Computed values

formula  system  theory  remark  O 1s binding energy (referenced to the vacuum level of the adsorbate-free surface, calibrated to one measured line) [eV]  EB(O 1s) − EB(substrate O 1s) [eV]
(101) surface of α-cristobalite SiO2 with a single-silanol density of 4.9 nm⁻²  O atom (in C3H9O2Si; bonded to C and Si; accepting an H bond from O; one of 2 alike) of the adsorbed product of the step O-H* + SiMe(OMe)3 → O-SiMe(OMe)2* + MeOH, surface concentration Γ = 0.61 nm⁻²  PBEsol ΔSCF on r²SCAN+rVV10 geometries  its lab check passed, but had no case like this; the product may have lower forms  538.52  0.58
bare monoclinic HfO2(001)  surface O atom (bonded to 4 Hf; 2.7 Å below the adsorbate-free surface's top heavy atom) beside intact adsorbed MoF6, coverage 0.95 per nm²  PBEsol ΔSCF on r²SCAN+rVV10 geometries  its lab check passed, but had no case like this; the surface is metastable, as it has a lower form; partly dissociated, with a bond stretched by over 18%; at best metastable, as a reacted form is lower; a bond of the surface opens  536.20  0.02
amorphous Al2O3 bearing 7.2 OH groups per square nanometer  surface O atom (bonded to Al, and to Si of the adsorbate; level with the adsorbate-free surface's top heavy atom) beside the adsorbed product of the step O-H* + Si2Cl6 → O-Si(SiCl3)Cl2* + HCl (SiCl3 = trichlorosilyl), surface concentration Γ = 0.90 nm⁻²  HSE06 ΔSCF on r²SCAN+rVV10 geometries  its lab check passed, but had no case like this; one small patch, and a learned potential made the glass; the surface is metastable, as it has a lower form; the product may have lower forms  536.15  0.16